Simulation summary

r²SCAN predicts that Pd<sub>2</sub>Se<sub>3</sub>S (space group No. 7) (remark: doubtful) has an electronic DOS in a window of about ±0.4 eV centered on the Fermi energy of 0.212 states/eV per atom.

GGA-PBEsol gives LiAlTaP<sub>3</sub> (space group No. 40) ([001], [010] shear strain component = +4.5%) an electronic DOS in a window of about ±0.4 eV centered on the Fermi energy of 0.296 states/eV per atom, a strain-induced change in total energy of 1.397 meV per atom and a shear stress of 0.496 GPa.

GGA-PBEsol predicts that NbWV<sub>2</sub>O<sub>8</sub> (space group No. 44) has an electronic DOS in a window of about ±0.4 eV centered on the Fermi energy of 0.495 states/eV per atom and a spin polarisation in the vicinity of the Fermi level of 26.40 %.

r²SCAN gives Ti<sub>2</sub>V<sub>2</sub>CN (space group No. 12) (+0.5% (001) biaxial strain) an electronic DOS in a window of about ±0.4 eV centered on the Fermi energy of 0.607 states/eV per atom, a strain-induced change in total energy of 0.816 meV per atom and a ⟨σ<sub>∥</sub>⟩ (tension positive) of 2.341 GPa.

SCAN gives NaNb<sub>4</sub>O<sub>5</sub>F (space group No. 123) (+2% biaxial (001) strain at constant perpendicular cell length) an electronic DOS in a window of about ±0.4 eV centered on the Fermi energy of 0.204 states/eV per atom.

GGA-PBEsol gives NbW<sub>3</sub>Te<sub>8</sub> (space group No. 187) (remark: doubtful) an electronic DOS in a window of about ±0.4 eV centered on the Fermi energy of 0.279 states/eV per atom.

r²SCAN predicts that Hf<sub>2</sub>Ta<sub>3</sub>NbC<sub>6</sub> (space group No. 6) (-3% biaxial (001) strain at constant perpendicular cell length) has an electronic DOS in a window of about ±0.4 eV centered on the Fermi energy of 0.260 states/eV per atom, a strain-induced change in total energy of 51.20 meV per atom and a ⟨σ<sub>∥</sub>⟩ (tension positive) of -25.15 GPa.

PW91 gives MnFeIn<sub>4</sub>O<sub>8</sub> (space group No. 216) (-1% (001) biaxial strain) (remark: not the ground state; doubtful) an electronic DOS in a window of about ±0.4 eV centered on the Fermi energy of 0.225 states/eV per atom and a spin polarisation in the vicinity of the Fermi level of -90.27 %.

r²SCAN gives Sr3ZrTiRuO9 (space group P3m1) (-0.8% uniaxial strain along [0001]) an electronic DOS in a window of about ±0.4 eV centered on the Fermi energy of 0.160 states/eV per atom, a spin polarisation in the vicinity of the Fermi level of -99.15 % and a largest atomic spin magnetic moment of 1.113 μ_B.

r²SCAN predicts that Ti2Pt2GeSi (space group Pmn21) (+0.5% uniaxial strain along [010]) (remark: doubtful: the average over energy may be far from the value at the Fermi level itself, and can even change the other way) has an electronic DOS in a window of about ±0.4 eV centered on the Fermi energy of 0.384 states/eV per atom.

GGA-PBE gives Ti<sub>4</sub>Co<sub>3</sub>Ni<sub>5</sub>Sn<sub>4</sub> (space group No. 215) (remark: doubtful: the average over energy may be far from the value at the Fermi level itself, and can even change the other way) an electronic DOS in a window of about ±0.4 eV centered on the Fermi energy of 0.889 states/eV per atom.

GGA-PBEsol predicts that MoHf<sub>2</sub>C<sub>3</sub> (space group No. 186) (uniaxial [11-20] strain of +4.5%) has an electronic DOS in a window of about ±0.4 eV centered on the Fermi energy of 0.637 states/eV per atom, a strain-induced change in total energy of 4.588 meV per atom and a uniaxial normal stress (compression negative) of 2.124 GPa.

SCAN gives TiVO4 (space group Pmn21) an electronic DOS in a window of about ±0.4 eV centered on the Fermi energy of 0.267 states/eV per atom, a spin polarisation in the vicinity of the Fermi level of 99.83 % and a largest atomic spin magnetic moment of 1.100 μ_B.

GGA-PBEsol gives TiNb<sub>7</sub>N<sub>8</sub> (space group No. 65) an electronic DOS in a window of about ±0.4 eV centered on the Fermi energy of 0.449 states/eV per atom.

GGA-PBEsol predicts that HfTi2TaSi8 (space group Pm) (at 2 GPa) has an electronic DOS in a window of about ±0.4 eV centered on the Fermi energy of 0.362 states/eV per atom.

PBE+D3(BJ) predicts that VSeTe (space group No. 164) (P-3m1 configuration, 10% heteroatomic pairs) has an electronic DOS in a window of about ±0.4 eV centered on the Fermi energy of 0.513 states/eV per atom, a spin polarisation in the vicinity of the Fermi level of -21.39 %, a largest atomic spin magnetic moment of 0.857 μ_B and an E − E(P-6m2 order, 30% unlike pairs) of -17.62 meV per atom.

r²SCAN predicts that ZrTa<sub>7</sub>Si<sub>8</sub> (space group No. 47) has an electronic DOS in a window of about ±0.4 eV centered on the Fermi energy of 0.368 states/eV per atom.

GGA-PBE gives NaYZn6P5 (space group I4mm) an electronic DOS in a window of about ±0.4 eV centered on the Fermi energy of 0.224 states/eV per atom.

optB88-vdW gives CaAgCoAs<sub>2</sub> (space group No. 119) (-1% (001) biaxial strain) an electronic DOS in a window of about ±0.4 eV centered on the Fermi energy of 0.735 states/eV per atom and a largest atomic spin magnetic moment of 1.210 μ_B.

GGA-PBEsol gives W3Hf5Si6Ge2 (space group Pmm2) (+2.4% uniaxial strain along [010]) an electronic DOS in a window of about ±0.4 eV centered on the Fermi energy of 0.429 states/eV per atom, a strain-induced change in total energy of 4.051 meV per atom and a uniaxial normal stress (compression negative) of 3.387 GPa.

GGA-PBE gives Mg10AlAs (space group Amm2) (+2.4% uniaxial strain along [010]) an electronic DOS in a window of about ±0.4 eV centered on the Fermi energy of 0.395 states/eV per atom.

GGA-PBE predicts that Te<sub>2</sub>SO<sub>9</sub> (space group No. 65) (at 16 GPa) has an electronic DOS in a window of about ±0.4 eV centered on the Fermi energy of 0.164 states/eV per atom.

GGA-PBE gives LiIr<sub>6</sub>P<sub>4</sub> (space group No. 187) an electronic DOS in a window of about ±0.4 eV centered on the Fermi energy of 0.404 states/eV per atom.

GGA-PBE predicts that SbNbAs2I2 (space group Imm2) (remark: doubtful: the average over energy may be far from the value at the Fermi level itself, and can even change the other way) has an electronic DOS in a window of about ±0.4 eV centered on the Fermi energy of 0.338 states/eV per atom.

vdW-DF2 predicts that Sr<sub>5</sub>Al<sub>9</sub> (space group No. 166) (-1% (0001) biaxial strain) has an electronic DOS in a window of about ±0.4 eV centered on the Fermi energy of 0.454 states/eV per atom.

LDA (VWN) gives NbW<sub>3</sub>S<sub>8</sub> (space group No. 187) (uniaxial [0001] strain of +2%) an electronic DOS in a window of about ±0.4 eV centered on the Fermi energy of 0.189 states/eV per atom.

PBEsol+D3 predicts that Si<sub>3</sub>Sb<sub>4</sub> (space group No. 176) has an electronic DOS in a window of about ±0.4 eV centered on the Fermi energy of 0.334 states/eV per atom.

LDA predicts that NbHf<sub>3</sub>O<sub>8</sub> (space group No. 10) (uniaxial [010] strain of +3%) (remark: doubtful) has an electronic DOS in a window of about ±0.4 eV centered on the Fermi energy of 0.297 states/eV per atom.

GGA-PBE gives Nb2O2F3 (space group C2/c) (+3% biaxial strain in the (001) plane, other dimensions held) (remark: doubtful) an electronic DOS in a window of about ±0.4 eV centered on the Fermi energy of 0.400 states/eV per atom.

LDA gives CSi3 (space group P21/m) an electronic DOS in a window of about ±0.4 eV centered on the Fermi energy of 0.184 states/eV per atom.

GGA-PBE gives Nb<sub>2</sub>Se<sub>5</sub> (space group No. 25) an electronic DOS in a window of about ±0.4 eV centered on the Fermi energy of 0.480 states/eV per atom.

GGA-PBEsol predicts that NbSiC<sub>2</sub> (space group No. 156) (at 8 GPa) (remark: doubtful: the average over energy may be far from the value at the Fermi level itself, and can even change the other way) has an electronic DOS in a window of about ±0.4 eV centered on the Fermi energy of 0.259 states/eV per atom.